Computed values

Calculations on Be₂CdHgSe₄ in I4̄2m, #121 with PBEsol yield an elastic constant C13 of 53.44 GPa, an elastic constant C33 of 98.60 GPa, an elastic constant C44 of 34.48 GPa, a Poisson's ratio (Hill average) of 0.317, a longitudinal speed of sound in a polycrystal of 4.045 km/s and a transverse speed of sound in a polycrystal of 2.092 km/s.

Calculations on Nb₂Co₃Zn₂ in R3̄m, #166 (spins ferromagnetic) with PBEsol yield a density of states within about 0.4 eV of the Fermi level of 0.568 states/eV per atom, a spin polarisation near the Fermi level of 12.50 %, a largest spin moment on one atom of 0.823 μB, a shear modulus (Hill average) of 43.03 GPa, a Young's modulus (Hill average) of 118.9 GPa and an elastic constant C11 of 282.4 GPa.